{"formula": "Mg3La4", "sg": "Cmmm, #65", "xc": "r2SCAN meta-GGA", "unit-cell edge length a [angstrom]": 6.177, "lattice parameter b [angstrom]": 10.69, "unit-cell parameter c [angstrom]": 6.820}
{"formula": "TiSnTaS6", "sg": "Cm, #8", "case": "freestanding sheet, number of layers: 1", "xc": "HSE06+D3(BJ)", "electronic density of states near the Fermi level (within about 0.2 eV) [states/eV per atom]": 0.206}
{"formula": "Hf3Zr3Ti2N8", "sg": "Cm, #8", "case": "neutral missing N atom (next to 4 Hf, 1 Ti and 1 Zr), supercell of 48 atoms", "xc": "r2SCAN+SOC", "electronic density of states near the Fermi level (within about 0.4 eV) [states/eV per atom]": 0.374}
{"formula": "RuRhAl12", "sg": "Amm2, #38", "case": "neutral missing Al atom (next to 9 Al and 2 Ru), supercell of 28 atoms", "xc": "HISS", "electronic density of states near the Fermi level (within about 0.4 eV) [states/eV per atom]": 0.225}
{"formula": "Fr2ThAt6", "sg": "Fm-3m, #225", "case": "At-site I, 1 in every 24 substituted", "xc": "r2SCAN+rVV10", "remark": "doubtful: it includes the strain energy of another functional's geometry", "substitution energy E_sub [eV]": -0.39}
{"formula": "AuAlSeS", "sg": "Cm, #8", "xc": "r2SCAN+SOC", "V/N [Å^3/atom]": 21.0}
{"formula": "HfTi4N4", "sg": "I4/m, #87", "xc": "HSE06 hybrid DFT", "remark": "doubtful: it includes the strain energy of another functional's geometry", "formation energy per atom [eV per atom]": -1.68}
{"formula": "Cd7HgS7Se", "sg": "Cm, #8", "case": "Cd-site Ga (site 4 of 5), 1 in every 14 substituted", "xc": "PET-OMAD-S (machine-learned potential)", "substitution energy E_sub [eV]": 0.24}